Computed values

| crystal | symmetry | system | functional | remark | result |
|---|---|---|---|---|---|
| Al2La intermetallic | Fd-3m, #227 | chemical (antisite) disorder, long-range order parameter S = 0.76, with 1 fully ordered and 0 fully disordered | PBEsol | from only two cells; the lattice partly rebuilt itself on relaxing | volumetric mass density 4.73 g/cm3; relative volume difference from the pristine crystal with the same number of sites (uncertain by 0.5 percentage points or more) 3.5 % |
| SiH3CH3 adsorbed on a silicon-terminated Mo3Si(110) slab precovered with 5.9 iodine atoms per nm² | - | periodic surface cell of 1.35 square nanometres | RPBE//rev-vdW-DF2 | the same calculation in rev-vdW-DF2 missed its lab check on clean surfaces | E_ad (negative = bound) 0.11 eV |
| amorphous In-Ga-Zn oxide (In:Ga:Zn = 1:2:1) | - | O atom (bonded to 1 In and 2 Ga; to 1 In, 2 Ga and 1 Zn without the defect; 2.33 Å from the defect) at an O vacancy (charge 0; the missing O was bonded to 1 In and 2 Ga; nearest metals Ga at 1.4 Å, Ga at 1.5 Å, In at 3.3 Å, In at 3.4 Å and Ga at 3.5 Å) | r2SCAN | not checked against measurements; a learned potential made the glass; includes a lasting rearrangement of the glass; with the core hole its sign may differ | initial-state O 1s binding energy relative to the average for oxygen in the defect-free film -0.45 eV; initial-state oxygen 1s core-electron binding energy minus that of the same atom without the defect -0.18 eV |
| AlH(CH3)2* → Al(CH3)2* + H* step on Al-terminated RuAl(100) at a PF3 precoverage of 1.9 nm⁻² | - | periodic surface cell of 1.07 square nanometres | r2SCAN+rVV10//rev-vdW-DF2 | this method puts whole depositions too far uphill; it may split as it lands | ΔE_r (each adsorbed species calculated separately) 0.34 eV |
| otherwise H-covered 4H-SiC(11-20) | - | reaction H(g) + F* → HF(g) (abstraction by a radical) at a surface Si atom, a neighbouring C bears H, 1.07 nm² cell | ωB97M-V//r2SCAN+rVV10 | not checked against measurements | E_ads of the unreacted molecule (negative = bound) 0.03 eV; overall reaction energy, from separated reactants to separated products 0.89 eV; energy of the adsorbed products relative to the separated reactants, before desorption 0.63 eV; energy cost of desorbing the gaseous product from the surface 0.25 eV |
| β-phase Si3N4 (0001) surface with areal densities of 6.0 NH2/nm² and 6.0 NH/nm² | - | band of the antisymmetric Si-N stretch of NH bonded to two Si (one mode per cell) at the reacting site before the step N-H* + Hf(NEtMe)4 → N-Hf(NEtMe)3* + HNEtMe, slab model with a cell area of 1.5 nm² | PBEsol | not checked against measurements; less sure, as it couples to atoms that were held; rough, from few k-points | infrared intensity per cell, sum of the two in-plane polarizations 450 km/mol |
| SiO2 on (110)-oriented Si0.75Ge0.25 strained to match the silicon lattice | - | added B atom (bonded to 2 O at 1.36 Å and 1 Si at 2.07 Å; 1.1 Å into the amorphous SiO2 from the interface) at a Si dangling bond (backed by two O and one Si) with B in place of the Si (charge 0; 1.1 Å into the amorphous SiO2 from the interface) in a stack | HSE06 ΔSCF | atoms' shifts narrowly missed their lab check; one small model of the interface | B 1s core-level energy below the Si0.75Ge0.25 valence band maximum, with one-point calibration to experiment 191.27 eV |
| alpha-Al2O3 | R-3c, #167 | Ca(Al)–V(O) complex, charge 0, spin 1/2, about C1 symmetry, nucleus: Al with 5 O at 1.80 to 1.97 Å, 2.91 Å from the atom with the most spin | HSE06 | the isotropic part lacks core polarization | smallest-magnitude principal value of the ²⁷Al hyperfine tensor 72.2 MHz; intermediate-magnitude principal component of A(²⁷Al) 72.3 MHz; largest-magnitude principal value of the ²⁷Al hyperfine tensor 104 MHz |
| Σ37 (43-70) twin boundary in WC-type TaN | - | - | PBEsol + Landauer transport | the same calculation in r2SCAN missed its lab check on pure metals' clean boundaries; sensitive to the cell, as the crystal has few channels | specific resistance 125 fΩ m²; average reflection probability R 85.0 %; ballistic Landauer conductance per unit area 0.006782 ×10¹⁵ S/m² |
| Si(CH3)(N(CH3)2) adsorbed on W(110) | - | - | RPBE//rev-vdW-DF2 | the same calculation in rev-vdW-DF2 missed its lab check | formation energy with CH4(g), SiH4(g), NH3(g) and H2(g) as reference species 1.20 eV |
| InGaZnO4 (amorphous, surface OH: 6.9 nm⁻²) | - | band of the antisymmetric C-H stretch of CH3 bonded to Al (2 modes per cell) at the reacting site after the step O-H* + O-AlMe2* → (O)2AlMe* + CH4 (earlier: AlMe3 monomer binds at O-H and loses Me as CH4), slab model with a cell area of 1.2 nm² | PBEsol | one small patch, and a learned potential made the glass; another conformer than in r2SCAN+rVV10; the product may have lower forms | average interatomic distance in the bonds that stretch 1.104 Å |
| amorphous Ga-Zn oxide (Ga:Zn = 1:5) | - | O atom (bonded to 1 Ga and 3 Zn; 3.80 Å from the defect) at interstitial H (charge -1; as a hydroxyl; nearest metals Zn at 2.4 Å, Zn at 2.5 Å, Zn at 2.6 Å, Zn at 2.6 Å and Zn at 2.8 Å) | HSE06 on r2SCAN geometries | such values missed their lab check; a learned potential made the glass; it may ionize in a larger cell; metals trap two of the electrons, and in HSE06 such forms are almost never as stable as charge +1; includes a lasting rearrangement of the glass | electric quadrupole coupling constant C_Q of the O-17 nucleus 3.28 MHz |
| ZnO (zinc oxide) | - | K at the Zn position, direction-averaged, defect charge -1, carrier-phonon scattering not included | HSE06 (partly with r2SCAN force constants) + T-matrix and Boltzmann transport | the same calculation in r2SCAN missed its lab check on dopants that give free carriers; the defect's scattering is probably a little low | critical defect concentration for a 10% drop in κ_L at 300 K 1.3e+19 per cm³; critical defect concentration for a 50% drop in κ_L at 300 K 2.3e+20 per cm³ |
| clean (111) surface of platinum | - | surface Pt atom (bonded to 9 Pt, and to Hf of the adsorbate; 0.1 Å above the adsorbate-free surface's top heavy atom; one of 2 alike) beside intact adsorbed Hf(NMe2)4, adsorption density 0.94 nm⁻² | PBEsol ΔSCF on r2SCAN+rVV10 geometries | its lab check passed, but had no case like this | Pt 4f7/2 core-level binding energy relative to E_F (calibrated against one experimental peak) 70.96 eV; Pt 4f7/2 binding energy shift relative to the substrate peak -0.11 eV |
| amorphous mixed oxide of indium, gallium and zinc in the atomic proportions 2:3:1 | - | O atom (bonded to 2 In and 1 Zn at 1.98 to 2.11 Å), pristine, quenched model 8 | LAK on r2SCAN geometries | such values missed their lab check; a learned potential made the glass; the sign means little, as η is near 1 | electric quadrupole coupling constant C_Q of the O-17 nucleus 4.78 MHz |
| TiN(001)/m-HfO2(010)/TiN(001) stack | - | Ti atom (bonded to 4 N at 2.00 to 2.09 Å, 1 F at 2.27 Å and 1 O at 2.29 Å; bonded to the added F; in the electrode's outer plane) at F on N's site (in the electrode's outer plane) in a stack | r2SCAN | one small model of the interface; the stack has a lower, rebuilt form | net atomic charge of Ti from Bader analysis of the ground state 1.76 e |
| MgO (magnesium oxide) | - | Cd(Mg)–V(Mg) complex, most stable configuration on the diffusion path | HSE06 | not checked against measurements | lowest eigenvalue of the elastic dipole tensor in charge state -2, with the Fermi level at the VBM (positive for lattice expansion) 12.2 eV; second-largest principal value of the elastic dipole tensor P_ij at q = -2 with the Fermi level at the valence band edge (positive sign for expansion) 13.9 eV; maximum eigenvalue of the elastic dipole tensor P_ij for q = -2 and E_F = E_VBM (positive = expansive) 15.4 eV |
| clean TiN(100) surface after uptake of 5.6 I atoms/nm² | - | reaction 1/2 I2(g) → I(surface), in-plane supercell area: 0.71 nm2 | r2SCAN+rVV10 | not checked against measurements | integral reaction energy at this coverage, averaged from zero coverage -1.83 eV; mean energy change of the reaction on going from 2.8 nm⁻² to this coverage -1.69 eV |
| amorphous In-Zn-O with In:Zn = 5:1 | - | O atom (bonded to 2 In and 2 Zn; 3.02 Å from the defect) at interstitial H (charge -1; as H on metal; nearest metals In at 1.8 Å, In at 1.9 Å, In at 2.1 Å, Zn at 3.1 Å and In at 3.4 Å) | r2SCAN | such values missed their lab check; a learned potential made the glass; the structure isn't a minimum in HSE06; usually not the lowest form at this charge | electric quadrupole coupling constant C_Q of the O-17 nucleus -1.94 MHz; EFG tensor asymmetry 0.40 |
| HF2⁻-induced splitting of the Si–N bond of the water-solvated silicon nitride cluster Si(NHSiH3)(OH)2-NHSiH3 | - | associative pathway, 3 additional explicit waters, etchant concentration 1 mol/L | LC-ωPBE-D3(BJ)/SMD//B3LYP-D4 | this method missed its lab check | free energy at 25 °C of the third activated complex (cleavage of the Si-N bond) with the separated reactants taken as zero 16.9 kJ/mol |
| polar Pca2₁ phase of ZrO2 with 6.25 cat.% Al and 6.25 cat.% Ta | - | (001) film, -2% biaxial strain, one Zr28Al2Ta2O64 SQS, lowest-barrier unconstrained switching path found, 32 f.u. | LDA | not checked against measurements | energy barrier for polarization reversal 21.5 meV per formula unit |
| amorphous mixed oxide of indium, gallium and zinc in the atomic proportions 1:1:2 | - | O atom (bonded to 2 In and 2 Zn; to 1 In and 3 Zn without the defect; 3.24 Å from the defect) at an O vacancy with one H 3.7 Å away (charge -1; as H on metal; the missing O was bonded to 2 Ga and 1 Zn; the metals nearest to the vacant site are Zn at 1.4 Å, In at 1.9 Å, Zn at 2.3 Å, Ga at 3.0 Å and Zn at 3.3 Å) | r2SCAN | not checked against measurements; a learned potential made the glass; metals trap two of the electrons, and in HSE06 such forms are almost never as stable as charge +1; without the cell's charged background, about 0.2 eV higher per unit of positive charge; with the core hole its sign may differ | initial-state O 1s binding energy relative to the average for oxygen in the defect-free film -0.43 eV; initial-state oxygen 1s core-electron binding energy minus that of the same atom without the defect -0.54 eV |
| hydrogenated amorphous silicon carbide (SiC:H) with 42% H (modelled as Si40C44H60) | - | reaction Si-H + H2S → Si-SH + H2 of one molecule with one Si-H bond, at one 1.51 Å bond picked as typical, with the attacked Si bonded to 1 H and 3 C, and the leaving H to 1 Si | rev-vdW-DF2 on r2SCAN+rVV10 geometries | not checked against measurements; the glass is a bond-switching model | reactant complex energy with respect to the isolated molecule and the empty glass 0.16 eV |
| Al interface diffusion at the Cu(111) ∥ Mo(110) CSL interface | - | near-coincidence match 10:8, rotated through 5.3°, Mo layer strained in plane by 0.3% and -1.7% | RPBE | the same calculation in r2SCAN missed its lab check; an idealized interface | migration energy of the Al–vacancy pair on Cu sites along [-101] 0.74 eV; migration energy of the Al–vacancy pair on Cu sites along [1-21] 0.67 eV |